Relaxed structures from a DFT study of these cases:
- a 2-atom Co cluster on TiN(111), with a full layer of O in the places of the next N, and H on one O in three
- a single Co adatom on TiN(111), with a full layer of O in the places of the next N, and H on one O in three
- a 3-atom Co cluster on TiN(111), with a full layer of O in the places of the next N, and H on one O in three
- a 4-atom Co cluster on TiN(111), with a full layer of O in the places of the next N, and H on one O in three
- a 5-atom Co cluster on TiN(111), with a full layer of O in the places of the next N, and H on one O in three
- a 6-atom Co cluster on TiN(111), with a full layer of O in the places of the next N, and H on one O in three

They can include metastable forms and reference structures, such as a clean host or a free molecule. Learned potentials proposed many of the starting structures, and made any amorphous part.

A slab (Co4H4N36O24Ti48, net moment 7.6 μB), relaxed in r2SCAN+rVV10 with the first 48 atoms held:
116
Lattice="10.3475 0 0 -5.1737 8.9612 0 0 0 28.8" pbc="T T F"
O 4.307 1.491 2
O 9.481 1.491 2
O 1.72 2.984 2
O 6.894 2.984 2
O -0.866 4.478 2
O 4.307 4.478 2
O 1.72 5.971 2
O 6.894 5.971 2
O -0.866 7.465 2
O 4.307 7.465 2
O -3.454 8.958 2
O 1.72 8.958 2
Ti 0.858 1.491 2.95
Ti 6.032 1.491 2.95
Ti 3.445 2.984 2.95
Ti 8.618 2.984 2.95
Ti 0.858 4.478 2.95
Ti 6.032 4.478 2.95
Ti -1.729 5.971 2.95
Ti 3.445 5.971 2.95
Ti 0.858 7.465 2.95
Ti 6.031 7.465 2.95
Ti -1.729 8.958 2.95
Ti 3.445 8.958 2.95
N 2.583 1.491 4.17
N 7.756 1.491 4.17
N -0.004 2.984 4.17
N 5.17 2.984 4.17
N 2.583 4.478 4.17
N 7.756 4.478 4.17
N -0.004 5.971 4.17
N 5.17 5.971 4.17
N -2.591 7.465 4.17
N 2.583 7.465 4.17
N -0.004 8.958 4.17
N 5.17 8.958 4.17
Ti 4.307 1.491 5.389
Ti 9.481 1.491 5.389
Ti 1.72 2.984 5.389
Ti 6.894 2.984 5.389
Ti -0.866 4.478 5.389
Ti 4.307 4.478 5.389
Ti 1.72 5.971 5.389
Ti 6.894 5.971 5.389
Ti -0.866 7.465 5.389
Ti 4.307 7.465 5.389
Ti -3.454 8.958 5.389
Ti 1.72 8.958 5.389
N 0.854 1.491 6.611
N 6.035 1.492 6.619
N 3.448 2.988 6.611
N 8.618 2.981 6.616
N 0.855 4.48 6.619
N 6.03 4.48 6.615
N -1.725 5.972 6.616
N 3.44 5.98 6.62
N 0.868 7.465 6.621
N 6.032 7.462 6.618
N 3.44 8.95 6.621
N -1.727 8.954 6.611
Ti 2.583 1.491 7.827
Ti 2.586 4.479 7.831
Ti 7.757 4.478 7.829
Ti -0.004 8.955 7.833
Ti 5.166 8.96 7.832
Ti 7.762 1.479 7.865
Ti -0.006 2.985 7.854
Ti 5.171 2.986 7.854
Ti 0.003 5.983 7.865
Ti 5.157 5.972 7.862
Ti -2.588 7.463 7.854
Ti 2.583 7.465 7.899
N 4.325 1.495 9.048
N 1.707 2.998 9.049
N -3.46 8.941 9.047
N 9.472 1.499 9.06
N 6.882 2.986 9.071
N -0.861 4.466 9.072
N 4.319 4.482 9.06
N -3.445 5.981 9.071
N 1.728 5.985 9.096
N -0.868 7.452 9.06
N 4.292 7.464 9.095
N 1.729 8.945 9.096
Ti 3.487 0.011 10.154
Ti 0.85 1.445 10.159
Ti 3.41 3.013 10.159
Ti 8.677 0.061 10.278
Ti 6.083 1.43 10.257
Ti 8.532 2.983 10.257
Ti 0.888 4.554 10.258
Ti 6.075 4.552 10.258
Ti -1.684 5.898 10.258
Ti 3.474 5.89 10.278
Ti 5.953 7.449 10.255
Ti 0.774 7.482 10.279
O 2.581 1.49 11.247
O 7.76 1.494 11.291
O 7.758 4.477 11.272
O -0.008 5.971 11.292
O 5.173 5.966 11.29
O 0.08 0.025 11.423
O 5.09 0.057 11.431
O -0.024 2.991 11.373
O 5.189 3.001 11.365
O 2.576 4.391 11.424
O -2.586 7.44 11.364
O 2.583 7.465 11.413
H -0.01 2.945 12.343
H 5.102 3 12.335
H -2.552 7.507 12.334
H 2.584 7.465 12.375
Co 1.353 0.742 12.803
Co 2.584 2.938 12.805
Co 3.882 0.772 12.854
Co 2.624 1.465 14.535

A slab (Co4H4N36O24Ti48, net moment 9 μB), relaxed in r2SCAN+rVV10 with the first 48 atoms held:
116
Lattice="10.3475 0 0 -5.1737 8.9612 0 0 0 28.8" pbc="T T F"
O 4.307 1.491 2
O 9.481 1.491 2
O 1.72 2.984 2
O 6.894 2.984 2
O -0.866 4.478 2
O 4.307 4.478 2
O 1.72 5.971 2
O 6.894 5.971 2
O -0.866 7.465 2
O 4.307 7.465 2
O -3.454 8.958 2
O 1.72 8.958 2
Ti 0.858 1.491 2.95
Ti 6.032 1.491 2.95
Ti 3.445 2.984 2.95
Ti 8.618 2.984 2.95
Ti 0.858 4.478 2.95
Ti 6.032 4.478 2.95
Ti -1.729 5.971 2.95
Ti 3.445 5.971 2.95
Ti 0.858 7.465 2.95
Ti 6.031 7.465 2.95
Ti -1.729 8.958 2.95
Ti 3.445 8.958 2.95
N 2.583 1.491 4.17
N 7.756 1.491 4.17
N -0.004 2.984 4.17
N 5.17 2.984 4.17
N 2.583 4.478 4.17
N 7.756 4.478 4.17
N -0.004 5.971 4.17
N 5.17 5.971 4.17
N -2.591 7.465 4.17
N 2.583 7.465 4.17
N -0.004 8.958 4.17
N 5.17 8.958 4.17
Ti 4.307 1.491 5.389
Ti 9.481 1.491 5.389
Ti 1.72 2.984 5.389
Ti 6.894 2.984 5.389
Ti -0.866 4.478 5.389
Ti 4.307 4.478 5.389
Ti 1.72 5.971 5.389
Ti 6.894 5.971 5.389
Ti -0.866 7.465 5.389
Ti 4.307 7.465 5.389
Ti -3.454 8.958 5.389
Ti 1.72 8.958 5.389
N 0.859 1.492 6.619
N 6.033 1.493 6.612
N -1.724 2.985 6.614
N 3.445 2.981 6.617
N 0.855 4.473 6.614
N 6.027 4.477 6.615
N -1.734 5.976 6.615
N 3.442 5.971 6.615
N 0.862 7.465 6.613
N 6.033 7.467 6.619
N -1.731 8.956 6.617
N 3.449 8.955 6.617
Ti 5.168 0.001 7.838
Ti 7.761 1.489 7.836
Ti 2.579 4.475 7.845
Ti 7.754 4.477 7.835
Ti -0.005 5.97 7.834
Ti 5.169 5.976 7.844
Ti 0 0.003 7.855
Ti 2.582 1.483 7.853
Ti -0.003 2.977 7.865
Ti 5.166 2.979 7.855
Ti -2.596 7.471 7.864
Ti 2.586 7.467 7.855
N -0.857 1.502 9.074
N 4.306 1.498 9.063
N 1.708 2.981 9.076
N 6.883 2.997 9.057
N -0.859 4.471 9.065
N 4.314 4.474 9.069
N -3.45 5.983 9.073
N 1.73 5.971 9.064
N -0.878 7.46 9.062
N 4.297 7.46 9.073
N -3.451 8.949 9.081
N 1.726 8.948 9.053
Ti 3.476 0.041 10.226
Ti 8.64 0.044 10.211
Ti 0.894 1.44 10.249
Ti 6.059 1.454 10.191
Ti 3.386 2.997 10.235
Ti 8.55 2.999 10.228
Ti 0.799 7.434 10.222
Ti 0.895 4.545 10.262
Ti 6.067 4.554 10.269
Ti -1.693 5.899 10.254
Ti 3.476 5.899 10.274
Ti 5.963 7.46 10.252
O 7.732 1.527 11.314
O 2.579 4.47 11.276
O 7.756 4.476 11.273
O -0.009 5.971 11.268
O 5.164 5.974 11.28
O 0.029 8.924 11.306
O 2.601 1.495 11.392
O -0.014 2.989 11.391
O 5.176 2.997 11.361
O -2.583 7.457 11.391
O 2.561 7.451 11.363
O 5.169 8.957 11.391
H 5.163 2.821 12.33
H 2.578 7.655 12.328
H -0.053 2.967 12.356
H -2.546 7.473 12.356
Co 9.509 0.093 13.118
Co 5.369 0.433 13.169
Co 7.518 1.212 13.237
Co 3.302 1.379 13.197

A slab (Co4H4N36O24Ti48, net moment 8.9 μB), relaxed in r2SCAN+rVV10 with the first 48 atoms held:
116
Lattice="10.3475 0 0 -5.1737 8.9612 0 0 0 28.8" pbc="T T F"
O 4.307 1.491 2
O 9.481 1.491 2
O 1.72 2.984 2
O 6.894 2.984 2
O -0.866 4.478 2
O 4.307 4.478 2
O 1.72 5.971 2
O 6.894 5.971 2
O -0.866 7.465 2
O 4.307 7.465 2
O -3.454 8.958 2
O 1.72 8.958 2
Ti 0.858 1.491 2.95
Ti 6.032 1.491 2.95
Ti 3.445 2.984 2.95
Ti 8.618 2.984 2.95
Ti 0.858 4.478 2.95
Ti 6.032 4.478 2.95
Ti -1.729 5.971 2.95
Ti 3.445 5.971 2.95
Ti 0.858 7.465 2.95
Ti 6.031 7.465 2.95
Ti -1.729 8.958 2.95
Ti 3.445 8.958 2.95
N 2.583 1.491 4.17
N 7.756 1.491 4.17
N -0.004 2.984 4.17
N 5.17 2.984 4.17
N 2.583 4.478 4.17
N 7.756 4.478 4.17
N -0.004 5.971 4.17
N 5.17 5.971 4.17
N -2.591 7.465 4.17
N 2.583 7.465 4.17
N -0.004 8.958 4.17
N 5.17 8.958 4.17
Ti 4.307 1.491 5.389
Ti 9.481 1.491 5.389
Ti 1.72 2.984 5.389
Ti 6.894 2.984 5.389
Ti -0.866 4.478 5.389
Ti 4.307 4.478 5.389
Ti 1.72 5.971 5.389
Ti 6.894 5.971 5.389
Ti -0.866 7.465 5.389
Ti 4.307 7.465 5.389
Ti -3.454 8.958 5.389
Ti 1.72 8.958 5.389
N 0.854 1.495 6.613
N 6.028 1.493 6.613
N 3.447 2.985 6.615
N 8.622 2.987 6.617
N 0.859 4.474 6.617
N 6.033 4.476 6.616
N -1.727 5.972 6.618
N 3.445 5.972 6.616
N 0.859 7.462 6.615
N 6.034 7.464 6.614
N -1.731 8.955 6.613
N 3.441 8.956 6.614
Ti 2.576 1.49 7.842
Ti 7.754 1.494 7.838
Ti 2.584 4.48 7.842
Ti 7.755 4.482 7.843
Ti 5.173 5.967 7.846
Ti -0.004 8.956 7.835
Ti 5.168 8.958 7.834
Ti -0.004 2.989 7.863
Ti 5.171 2.991 7.861
Ti 0.001 5.963 7.855
Ti -2.592 7.458 7.855
Ti 2.582 7.461 7.854
N -0.86 1.498 9.066
N 4.316 1.492 9.061
N 1.707 2.987 9.072
N 6.887 2.979 9.066
N -0.862 4.468 9.076
N 4.308 4.471 9.065
N -3.443 5.981 9.073
N 1.719 5.979 9.071
N -0.878 7.463 9.072
N 4.295 7.472 9.063
N 1.726 8.944 9.071
N -3.442 8.957 9.059
Ti 3.385 2.96 10.223
Ti 8.554 2.972 10.237
Ti 6.059 4.514 10.21
Ti 3.454 5.929 10.209
Ti 5.977 7.505 10.213
Ti 3.483 0.068 10.259
Ti 8.656 0.072 10.258
Ti 0.899 1.425 10.253
Ti 6.072 1.417 10.258
Ti 0.884 4.538 10.255
Ti -1.683 5.914 10.251
Ti 0.776 7.46 10.259
O 10.341 0.004 11.272
O 2.579 1.491 11.275
O 7.752 1.492 11.28
O 5.166 2.941 11.333
O -0.002 5.969 11.287
O 5.166 6.04 11.301
O -0.006 8.954 11.269
O -0.005 2.975 11.394
O 2.589 4.461 11.382
O 7.762 4.462 11.384
O -2.592 7.468 11.388
O 2.579 7.468 11.387
H 5.176 3.073 12.323
H -0.006 2.94 12.357
H 2.575 7.439 12.352
H -2.589 7.463 12.353
Co 5.188 5.521 13.072
Co 3.236 4.335 13.201
Co 7.087 4.286 13.191
Co 5.16 3.897 14.518

A slab (Co4H4N36O24Ti48, net moment 8.9 μB), relaxed in r2SCAN+rVV10 with the first 48 atoms held:
116
Lattice="10.3475 0 0 -5.1737 8.9612 0 0 0 28.8" pbc="T T F"
O 4.307 1.491 2
O 9.481 1.491 2
O 1.72 2.984 2
O 6.894 2.984 2
O -0.866 4.478 2
O 4.307 4.478 2
O 1.72 5.971 2
O 6.894 5.971 2
O -0.866 7.465 2
O 4.307 7.465 2
O -3.454 8.958 2
O 1.72 8.958 2
Ti 0.858 1.491 2.95
Ti 6.032 1.491 2.95
Ti 3.445 2.984 2.95
Ti 8.618 2.984 2.95
Ti 0.858 4.478 2.95
Ti 6.032 4.478 2.95
Ti -1.729 5.971 2.95
Ti 3.445 5.971 2.95
Ti 0.858 7.465 2.95
Ti 6.031 7.465 2.95
Ti -1.729 8.958 2.95
Ti 3.445 8.958 2.95
N 2.583 1.491 4.17
N 7.756 1.491 4.17
N -0.004 2.984 4.17
N 5.17 2.984 4.17
N 2.583 4.478 4.17
N 7.756 4.478 4.17
N -0.004 5.971 4.17
N 5.17 5.971 4.17
N -2.591 7.465 4.17
N 2.583 7.465 4.17
N -0.004 8.958 4.17
N 5.17 8.958 4.17
Ti 4.307 1.491 5.389
Ti 9.481 1.491 5.389
Ti 1.72 2.984 5.389
Ti 6.894 2.984 5.389
Ti -0.866 4.478 5.389
Ti 4.307 4.478 5.389
Ti 1.72 5.971 5.389
Ti 6.894 5.971 5.389
Ti -0.866 7.465 5.389
Ti 4.307 7.465 5.389
Ti -3.454 8.958 5.389
Ti 1.72 8.958 5.389
N 0.857 1.493 6.616
N 6.029 1.491 6.616
N 3.446 2.985 6.616
N 8.622 2.983 6.613
N 0.856 4.478 6.616
N 6.033 4.473 6.615
N -1.728 5.975 6.617
N 3.444 5.973 6.614
N -4.31 7.463 6.613
N 0.858 7.467 6.618
N -1.732 8.958 6.617
N 3.444 8.955 6.614
Ti 2.584 1.494 7.841
Ti 7.755 1.49 7.835
Ti -2.585 4.478 7.839
Ti 2.579 4.478 7.845
Ti 0 5.973 7.842
Ti 5.17 5.97 7.833
Ti 5.173 8.953 7.843
Ti 0.001 2.989 7.863
Ti 5.167 2.982 7.856
Ti -2.586 7.469 7.865
Ti 2.578 7.462 7.857
Ti -0.013 8.959 7.855
N 4.315 1.494 9.071
N 9.478 1.5 9.062
N 1.714 2.982 9.065
N 6.879 2.983 9.072
N -0.866 4.469 9.066
N 4.32 4.471 9.063
N -3.45 5.981 9.067
N 1.724 5.986 9.073
N -0.877 7.464 9.076
N 4.301 7.474 9.059
N -3.444 8.949 9.072
N 1.726 8.948 9.073
Ti 0.869 1.426 10.224
Ti 3.403 2.971 10.209
Ti 0.876 4.522 10.208
Ti -1.706 5.91 10.237
Ti 3.509 5.944 10.212
Ti 3.484 0.051 10.253
Ti 8.661 0.066 10.259
Ti 6.069 1.417 10.26
Ti 8.534 2.982 10.258
Ti 6.079 4.548 10.259
Ti 0.786 7.476 10.251
Ti 5.953 7.468 10.254
O 7.754 1.488 11.27
O -0.038 2.962 11.333
O 2.644 4.51 11.3
O 7.76 4.475 11.28
O 5.176 5.973 11.273
O -0.007 8.96 11.287
O 5.172 8.956 11.275
O 2.565 1.488 11.383
O 5.173 2.984 11.386
O -0.019 5.969 11.385
O -2.598 7.46 11.393
O 2.586 7.466 11.387
H 0.067 3.034 12.321
H 5.147 2.962 12.351
H -2.625 7.44 12.356
H 2.577 7.461 12.352
Co 2.197 4.275 13.077
Co 2.145 1.995 13.204
Co 0.177 5.303 13.195
Co 0.807 3.442 14.526

A slab (Co4H4N36O24Ti48, net moment 7.9 μB), relaxed in r2SCAN+rVV10 with the first 48 atoms held:
116
Lattice="10.3475 0 0 -5.1737 8.9612 0 0 0 28.8" pbc="T T F"
O 4.307 1.491 2
O 9.481 1.491 2
O 1.72 2.984 2
O 6.894 2.984 2
O -0.866 4.478 2
O 4.307 4.478 2
O 1.72 5.971 2
O 6.894 5.971 2
O -0.866 7.465 2
O 4.307 7.465 2
O -3.454 8.958 2
O 1.72 8.958 2
Ti 0.858 1.491 2.95
Ti 6.032 1.491 2.95
Ti 3.445 2.984 2.95
Ti 8.618 2.984 2.95
Ti 0.858 4.478 2.95
Ti 6.032 4.478 2.95
Ti -1.729 5.971 2.95
Ti 3.445 5.971 2.95
Ti 0.858 7.465 2.95
Ti 6.031 7.465 2.95
Ti -1.729 8.958 2.95
Ti 3.445 8.958 2.95
N 2.583 1.491 4.17
N 7.756 1.491 4.17
N -0.004 2.984 4.17
N 5.17 2.984 4.17
N 2.583 4.478 4.17
N 7.756 4.478 4.17
N -0.004 5.971 4.17
N 5.17 5.971 4.17
N -2.591 7.465 4.17
N 2.583 7.465 4.17
N -0.004 8.958 4.17
N 5.17 8.958 4.17
Ti 4.307 1.491 5.389
Ti 9.481 1.491 5.389
Ti 1.72 2.984 5.389
Ti 6.894 2.984 5.389
Ti -0.866 4.478 5.389
Ti 4.307 4.478 5.389
Ti 1.72 5.971 5.389
Ti 6.894 5.971 5.389
Ti -0.866 7.465 5.389
Ti 4.307 7.465 5.389
Ti -3.454 8.958 5.389
Ti 1.72 8.958 5.389
N 0.857 1.494 6.614
N 6.032 1.491 6.613
N 3.448 2.984 6.611
N 8.615 2.984 6.611
N 0.857 4.475 6.614
N 6.032 4.478 6.615
N -1.731 5.973 6.615
N 3.447 5.972 6.613
N -4.312 7.469 6.615
N 0.862 7.461 6.614
N -1.727 8.957 6.613
N 3.444 8.957 6.614
Ti 2.581 1.489 7.832
Ti 7.761 1.489 7.835
Ti -0.022 2.984 7.841
Ti 2.581 4.479 7.831
Ti 7.76 4.479 7.837
Ti -0.005 5.971 7.841
Ti 5.179 5.979 7.84
Ti -2.585 7.465 7.844
Ti 2.588 7.465 7.844
Ti 0.004 8.95 7.839
Ti 5.168 8.96 7.843
Ti 5.173 2.984 7.851
N -0.854 1.493 9.057
N 4.303 1.504 9.058
N 1.73 2.984 9.068
N 6.894 2.986 9.064
N -0.855 4.475 9.055
N 4.306 4.464 9.059
N 1.723 5.979 9.07
N 6.893 5.972 9.075
N -0.881 7.469 9.064
N 4.293 7.46 9.063
N -3.45 8.951 9.072
N 1.719 8.957 9.074
Ti 8.66 0.034 10.222
Ti 8.616 2.979 10.203
Ti -1.689 5.934 10.221
Ti 3.481 5.9 10.246
Ti 3.483 0.07 10.251
Ti 0.884 1.459 10.266
Ti 6.002 1.48 10.263
Ti 3.454 2.986 10.335
Ti 0.883 4.508 10.261
Ti 6.001 4.489 10.276
Ti 0.775 7.458 10.253
Ti 5.948 7.472 10.252
O 10.341 0.004 11.272
O 2.579 1.497 11.271
O 7.744 1.467 11.343
O 0.021 2.986 11.331
O 5.183 2.985 11.263
O 2.577 4.473 11.27
O -0.007 5.964 11.271
O 5.171 5.977 11.267
O 0.002 8.956 11.271
O -2.604 4.51 11.357
O -2.591 7.478 11.384
O 2.581 7.453 11.388
H 2.592 7.383 12.348
H -2.582 7.518 12.346
Co -2.281 4.01 13.119
Co 7.75 1.731 13.183
Co -0.169 3.057 13.177
H 7.478 1.732 14.824
H -0.023 3.281 14.823
Co -1.554 2.708 14.877

A slab (Co4H4N36O24Ti48, net moment 9 μB), relaxed in RPBE with the first 48 atoms held:
116
Lattice="10.3475 0 0 -5.1737 8.9612 0 0 0 28.8" pbc="T T F"
O 4.307 1.491 2
O 9.481 1.491 2
O 1.72 2.984 2
O 6.894 2.984 2
O -0.866 4.478 2
O 4.307 4.478 2
O 1.72 5.971 2
O 6.894 5.971 2
O -0.866 7.465 2
O 4.307 7.465 2
O -3.454 8.958 2
O 1.72 8.958 2
Ti 0.858 1.491 2.95
Ti 6.032 1.491 2.95
Ti 3.445 2.984 2.95
Ti 8.619 2.984 2.95
Ti 0.858 4.478 2.95
Ti 6.032 4.478 2.95
Ti -1.729 5.971 2.95
Ti 3.445 5.971 2.95
Ti 0.858 7.465 2.95
Ti 6.031 7.465 2.95
Ti -1.729 8.958 2.95
Ti 3.445 8.958 2.95
N 2.583 1.491 4.17
N 7.756 1.491 4.17
N -0.004 2.984 4.17
N 5.17 2.984 4.17
N 2.583 4.478 4.17
N 7.756 4.478 4.17
N -0.004 5.971 4.17
N 5.17 5.971 4.17
N -2.591 7.465 4.17
N 2.583 7.465 4.17
N -0.004 8.958 4.17
N 5.17 8.958 4.17
Ti 4.307 1.491 5.389
Ti 9.481 1.491 5.389
Ti 1.72 2.984 5.389
Ti 6.894 2.984 5.389
Ti -0.866 4.478 5.389
Ti 4.307 4.478 5.389
Ti 1.72 5.971 5.389
Ti 6.894 5.971 5.389
Ti -0.866 7.465 5.389
Ti 4.307 7.465 5.389
Ti -3.454 8.958 5.389
Ti 1.72 8.958 5.389
N 6.034 1.493 6.644
N -1.723 2.985 6.647
N 0.856 4.472 6.647
N 6.027 4.478 6.646
N -1.734 5.978 6.646
N 3.443 5.97 6.646
N 0.862 7.465 6.644
N -1.732 8.957 6.65
N 3.45 8.956 6.649
N 0.859 1.492 6.654
N 3.444 2.979 6.65
N 6.033 7.469 6.652
Ti 0.001 0.005 7.913
Ti 5.168 0.001 7.889
Ti 2.579 1.483 7.912
Ti 7.76 1.489 7.887
Ti -0.001 2.976 7.92
Ti 5.168 2.98 7.904
Ti 2.581 4.474 7.896
Ti 7.757 4.476 7.884
Ti -0.006 5.97 7.885
Ti 5.169 5.978 7.896
Ti -2.598 7.474 7.921
Ti 2.587 7.466 7.905
N 4.307 1.498 9.136
N 6.885 2.997 9.128
N -0.859 4.473 9.135
N 4.313 4.469 9.142
N -3.452 5.987 9.147
N 1.729 5.97 9.133
N -0.877 7.46 9.133
N 4.298 7.461 9.146
N 1.727 8.948 9.122
N -0.852 1.502 9.153
N 1.708 2.977 9.157
N -3.452 8.95 9.164
Ti 3.478 0.042 10.319
Ti 8.642 0.043 10.302
Ti 6.058 1.452 10.283
Ti 3.382 2.988 10.336
Ti 8.552 3.001 10.314
Ti -1.693 5.901 10.343
Ti 0.799 7.437 10.307
Ti 0.897 1.432 10.37
Ti 0.897 4.544 10.351
Ti 6.071 4.56 10.355
Ti 3.478 5.897 10.357
Ti 5.954 7.469 10.355
O 7.726 1.531 11.443
O 2.58 4.472 11.396
O 7.757 4.48 11.393
O -0.008 5.972 11.388
O 5.162 5.971 11.402
O 0.034 8.926 11.44
O 2.633 1.488 11.55
O -0.013 2.995 11.524
O 5.189 3 11.477
O 2.561 7.439 11.48
O -2.585 7.456 11.521
O 10.302 0.003 11.555
H 5.175 2.812 12.451
H -0.065 2.99 12.494
H -2.532 7.48 12.491
H 2.585 7.617 12.456
Co 9.395 0.083 13.349
Co 5.377 0.267 13.374
Co 7.572 1.268 13.393
Co 3.512 1.389 13.369

A slab (Co4H4N36O24Ti48, net moment 8.7 μB), relaxed in RPBE with the first 48 atoms held:
116
Lattice="10.3475 0 0 -5.1737 8.9612 0 0 0 28.8" pbc="T T F"
O 4.307 1.491 2
O 9.481 1.491 2
O 1.72 2.984 2
O 6.894 2.984 2
O -0.866 4.478 2
O 4.307 4.478 2
O 1.72 5.971 2
O 6.894 5.971 2
O -0.866 7.465 2
O 4.307 7.465 2
O -3.454 8.958 2
O 1.72 8.958 2
Ti 0.858 1.491 2.95
Ti 6.032 1.491 2.95
Ti 3.445 2.984 2.95
Ti 8.619 2.984 2.95
Ti 0.858 4.478 2.95
Ti 6.032 4.478 2.95
Ti -1.729 5.971 2.95
Ti 3.445 5.971 2.95
Ti 0.858 7.465 2.95
Ti 6.031 7.465 2.95
Ti -1.729 8.958 2.95
Ti 3.445 8.958 2.95
N 2.583 1.491 4.17
N 7.756 1.491 4.17
N -0.004 2.984 4.17
N 5.17 2.984 4.17
N 2.583 4.478 4.17
N 7.756 4.478 4.17
N -0.004 5.971 4.17
N 5.17 5.971 4.17
N -2.591 7.465 4.17
N 2.583 7.465 4.17
N -0.004 8.958 4.17
N 5.17 8.958 4.17
Ti 4.307 1.491 5.389
Ti 9.481 1.491 5.389
Ti 1.72 2.984 5.389
Ti 6.894 2.984 5.389
Ti -0.866 4.478 5.389
Ti 4.307 4.478 5.389
Ti 1.72 5.971 5.389
Ti 6.894 5.971 5.389
Ti -0.866 7.465 5.389
Ti 4.307 7.465 5.389
Ti -3.454 8.958 5.389
Ti 1.72 8.958 5.389
N 0.853 1.495 6.645
N 6.029 1.494 6.645
N -1.726 2.988 6.65
N 3.447 2.985 6.648
N 0.859 4.475 6.65
N 6.033 4.476 6.648
N 3.446 5.972 6.649
N 0.86 7.461 6.648
N 6.034 7.464 6.646
N -1.731 8.956 6.646
N 3.441 8.957 6.647
N -1.726 5.972 6.651
Ti 2.577 1.493 7.895
Ti 7.754 1.495 7.893
Ti -0.004 2.99 7.916
Ti 5.17 2.99 7.912
Ti 2.584 4.48 7.895
Ti 7.754 4.484 7.896
Ti 0.002 5.962 7.912
Ti 5.174 5.969 7.899
Ti -2.592 7.458 7.907
Ti 2.582 7.461 7.907
Ti -0.002 8.957 7.887
Ti 5.168 8.957 7.887
N -0.862 1.501 9.14
N 4.315 1.495 9.135
N 1.708 2.987 9.146
N 6.886 2.981 9.139
N 4.309 4.472 9.14
N -3.442 5.982 9.146
N 1.723 5.977 9.147
N -0.879 7.461 9.146
N 4.295 7.472 9.137
N 1.725 8.944 9.143
N -3.443 8.957 9.13
N -0.859 4.468 9.154
Ti 3.483 0.069 10.347
Ti 8.654 0.073 10.347
Ti 0.897 1.424 10.343
Ti 6.072 1.414 10.345
Ti 3.381 2.966 10.32
Ti 8.549 2.978 10.335
Ti 6.064 4.518 10.301
Ti -1.688 5.91 10.349
Ti 3.456 5.927 10.305
Ti 0.775 7.458 10.35
Ti 5.976 7.502 10.303
Ti 0.891 4.536 10.354
O 10.341 0.006 11.394
O 2.579 1.489 11.395
O 7.752 1.488 11.4
O -0.002 5.969 11.41
O 5.171 6.034 11.445
O -0.007 8.954 11.391
O 5.17 2.948 11.465
O -0.006 2.972 11.527
O 2.608 4.459 11.527
O 7.74 4.462 11.531
O -2.588 7.474 11.516
O 2.578 7.47 11.517
H -0.01 2.926 12.495
H 5.178 3.063 12.454
H 2.565 7.436 12.488
H -2.576 7.464 12.487
Co 5.171 5.688 13.304
Co 3.273 4.397 13.4
Co 7.042 4.372 13.386
Co 5.153 4.054 14.746

A slab (Co5H4N36O24Ti48, net moment 10 μB), relaxed in r2SCAN+rVV10 with the first 48 atoms held:
117
Lattice="10.3475 0 0 -5.1737 8.9612 0 0 0 28.8" pbc="T T F"
O 4.307 1.491 2
O 9.481 1.491 2
O 1.72 2.984 2
O 6.894 2.984 2
O -0.866 4.478 2
O 4.307 4.478 2
O 1.72 5.971 2
O 6.894 5.971 2
O -0.866 7.465 2
O 4.307 7.465 2
O -3.454 8.958 2
O 1.72 8.958 2
Ti 0.858 1.491 2.95
Ti 6.032 1.491 2.95
Ti 3.445 2.984 2.95
Ti 8.618 2.984 2.95
Ti 0.858 4.478 2.95
Ti 6.032 4.478 2.95
Ti -1.729 5.971 2.95
Ti 3.445 5.971 2.95
Ti 0.858 7.465 2.95
Ti 6.031 7.465 2.95
Ti -1.729 8.958 2.95
Ti 3.445 8.958 2.95
N 2.583 1.491 4.17
N 7.756 1.491 4.17
N -0.004 2.984 4.17
N 5.17 2.984 4.17
N 2.583 4.478 4.17
N 7.756 4.478 4.17
N -0.004 5.971 4.17
N 5.17 5.971 4.17
N -2.591 7.465 4.17
N 2.583 7.465 4.17
N -0.004 8.958 4.17
N 5.17 8.958 4.17
Ti 4.307 1.491 5.389
Ti 9.481 1.491 5.389
Ti 1.72 2.984 5.389
Ti 6.894 2.984 5.389
Ti -0.866 4.478 5.389
Ti 4.307 4.478 5.389
Ti 1.72 5.971 5.389
Ti 6.894 5.971 5.389
Ti -0.866 7.465 5.389
Ti 4.307 7.465 5.389
Ti -3.454 8.958 5.389
Ti 1.72 8.958 5.389
N 0.855 1.493 6.617
N 6.031 1.496 6.615
N -1.722 2.986 6.614
N 3.447 2.983 6.619
N 0.858 4.474 6.617
N 6.031 4.476 6.614
N -1.727 5.978 6.615
N 3.442 5.973 6.616
N 0.863 7.469 6.615
N 6.035 7.466 6.617
N -1.73 8.958 6.616
N 3.443 8.957 6.616
Ti 7.759 1.497 7.846
Ti 2.588 4.477 7.84
Ti 7.758 4.479 7.837
Ti 0.001 5.972 7.84
Ti 5.164 5.974 7.845
Ti -0.004 8.96 7.84
Ti 5.172 8.955 7.84
Ti 2.572 1.492 7.857
Ti 0.003 2.984 7.867
Ti 5.166 2.991 7.86
Ti -2.592 7.47 7.857
Ti 2.59 7.463 7.864
N -0.858 1.501 9.074
N 4.315 1.501 9.074
N 1.709 2.987 9.076
N 6.887 2.975 9.063
N -0.864 4.468 9.068
N 4.311 4.465 9.07
N -3.44 5.979 9.061
N 1.72 5.981 9.065
N -0.881 7.468 9.074
N 4.302 7.47 9.065
N -3.443 8.957 9.07
N 1.718 8.951 9.068
Ti 8.63 0.06 10.231
Ti 3.376 2.97 10.242
Ti 0.877 4.54 10.236
Ti 6.091 4.509 10.213
Ti 3.466 5.931 10.204
Ti 5.991 7.481 10.206
Ti 3.484 0.074 10.265
Ti 0.897 1.437 10.253
Ti 6.075 1.427 10.27
Ti 8.537 2.987 10.257
Ti -1.68 5.905 10.258
Ti 0.778 7.469 10.264
O 2.578 1.489 11.285
O 7.762 1.492 11.276
O 7.759 4.481 11.272
O -0.003 5.972 11.278
O 5.223 5.953 11.301
O 2.561 7.465 11.34
O -0.007 8.959 11.273
O -0.013 2.988 11.392
O 5.17 2.992 11.385
O 2.561 4.478 11.379
O -2.587 7.465 11.387
O 5.16 8.958 11.382
H 2.693 7.394 12.328
H -0.039 3.005 12.355
H 5.123 3.077 12.351
H -2.607 7.484 12.351
Co 4.943 6.01 13.148
Co 2.965 4.89 13.18
Co 4.75 8.354 13.175
Co 3.459 6.929 14.483
Co 4.238 4.744 14.977
